DFT results

Cr replacing Ga (Cr_Ga) in GaAs (neutral defect with 3 unpaired electrons) was studied in DFT-r2SCAN (remark: rough, as its electronic state depends on the k-points), where its Cr–As distance to the 4 nearest As neighbors equals 2.45 Å and its Cr–As stretching force constant for the 4 nearest As neighbors equals 6.4 eV/Å².
Within DD-PBE0 on HSE06 geometries, the C-Ge pair (C_O–Ge_Zr) in m-ZrO₂ (charge +1, spin 1/2, on the O site with 4 Zr at a mean 2.21 Å, about C1 symmetry, nucleus: Zr with 7 O at 2.02 to 2.33 Å, 3.24 Å from the atom with the most spin) (remark: this charge is never the stable one) is found to have a quadrupolar coupling constant of ⁹¹Zr of -38.2 MHz and a Voronoi spin population of the atom of 0.009 electrons.